DFT results

At the r2SCAN+U level, CFeLi₂O₇P (space group P1̄, No. 2) shows a mean Bader charge (Li) of 0.92 e, a mean Bader charge (Fe) of 1.99 e, a mean Bader charge (C) of 2.37 e, a mean Bader charge (P) of 3.89 e and a mean Bader charge (O) of -1.44 e.
According to r2SCAN+rVV10, Bi₃Cl₄GdO₄ (space group Pmm2, No. 25) has a mean Bader charge (Gd) of 2.16 e, a mean Bader charge (Bi) of 1.94 e, a mean Bader charge (O) of -1.27 e and a mean Bader charge (Cl) of -0.73 e.
According to DFT-r2SCAN, CeLi₂O₆Te (space group R3̄, No. 148) has a mean Bader charge (Li) of 0.90 e, a mean Bader charge (Ce) of 2.47 e, a mean Bader charge (Te) of 3.46 e and a mean Bader charge (O) of -1.29 e.
According to DFT-r2SCAN, MnPd12Au5 (space group C2/m) has a mean Bader charge (Mn) of 1.02 e, a mean Bader charge (Pd) of -0.02 e and a mean Bader charge (Au) of -0.16 e.
At the DFT-r2SCAN level, CaY2Al9 (space group R-3m) shows a mean Bader charge (Ca) of 1.32 e, a mean Bader charge (Y) of 1.39 e and a mean Bader charge (Al) of -0.46 e.
At the DFT-r2SCAN level, Fe6Ge2N (space group P4/mmm) shows a mean Bader charge (Fe) of 0.41 e, a mean Bader charge (Ge) of -0.47 e and a mean Bader charge (N) of -1.51 e.
At the DFT-r2SCAN level, Ag₆BaGe₂ (space group P4/mmm, No. 123) shows a mean Bader charge (Ba) of 1.28 e, a mean Bader charge (Ag) of -0.09 e and a mean Bader charge (Ge) of -0.38 e.
At the DFT-r2SCAN level, BaCu₂Zn (space group R3̄m, No. 166) shows a mean Bader charge (Ba) of 1.14 e, a mean Bader charge (Cu) of -0.49 e and a mean Bader charge (Zn) of -0.17 e.
At the DFT-r2SCAN level, Al₅Cu₅La₂ (space group Pmmm, No. 47) shows a mean Bader charge (La) of 1.41 e, a mean Bader charge (Cu) of -1.10 e and a mean Bader charge (Al) of 0.53 e.
According to r2SCAN+rVV10, IO₅V (space group Cc, No. 9) has a mean Bader charge (V) of 2.32 e, a mean Bader charge (I) of 2.78 e and a mean Bader charge (O) of -1.02 e.
At the DFT-r2SCAN level, CaO₃Sr₂ (space group P3̄m1, No. 164) shows a mean Bader charge (Sr) of 1.52 e, a mean Bader charge (Ca) of 1.54 e and a mean Bader charge (O) of -1.53 e.
At the r2SCAN+U+rVV10 level, Br₆Mg₂Ni (space group C2/m, No. 12) shows a mean Bader charge (Mg) of 1.71 e, a mean Bader charge (Ni) of 1.02 e and a mean Bader charge (Br) of -0.74 e.